When the (100) surface of WMo in Cmmm (9.5 Å film) is calculated with SevenNet-0 (machine-learned potential), the surface energy is 4.26 J/m2.
When the (110) face of zinc-blende InSb (11.7 Å thick) is calculated with revPBE (remark: doubtful: it includes the strain energy of another functional's geometry), the surface energy is 0.29 J/m2.
We ran PBE+D3(BJ) on the (11-20) face of AgLaO2 in P6_3/mmc, #194 (7.7 Å thick) (remark: doubtful: it includes the strain energy of another functional's geometry) and found that its surface energy is 0.98 J/m2.
We ran DFT-PBEsol on the (10-10) face of hexagonal GaInO3 in P6_3/mmc, #194 (8.6 Å thick) and found that its surface energy is 1.01 J/m2.
When the (001) surface of InCl in Cmcm (11.3 Å film) is calculated with PET-OMAD-S (machine-learned potential), the surface energy is 0.19 J/m2.
When the (110) surface of LaIrP in I41md (4.4 Å film) is calculated with PET-OMat-S (machine-learned potential), the surface energy is 1.01 J/m2.
We ran MACE-MPA-0 (machine-learned potential) on the (110) face of Ta in Im-3m, #229 (4.7 Å thick) and found that its surface energy is 2.22 J/m2. Measurements on Ta (bcc, Im-3m) find a mean surface energy of 2.8 J/m².
When the (010) surface of Cd2ZnSeTe2 in Imm2 (4.3 Å film) is calculated with DFT-PBE (remark: doubtful: it includes the strain energy of another functional's geometry), the surface energy is 0.24 J/m2.
When the (11-20) face of IrRu in R-3m, #166 (6.8 Å thick) is calculated with DFT-PBE, the surface energy is 2.92 J/m2.
We ran DFT-PBE on the (0001) face of Ga2InAu2 in P6_3/mmc, #194 (13.2 Å thick) and found that its surface energy is 0.63 J/m2.
We ran DFT-PBEsol on the (010) surface of CdZnO2 in Pmc21 (6.0 Å film) and found that its surface energy is 0.77 J/m2.
When the (11-20) face of HfSiC2 in R3m, #160 (9.9 Å thick) is calculated with MACE-MPA-0+D3(BJ) (machine-learned potential), the surface energy is 1.16 J/m2.